Calculated properties

willemite-II Si3N4 in I-43d
functional: GGA-PBEsol
total energy with respect to the P63/m structure: 84.14 meV atom⁻¹

Ge3N4 in I-43d
functional: PET-OMat-S (machine-learned potential)
total energy with respect to the P63/m structure: 58.88 meV atom⁻¹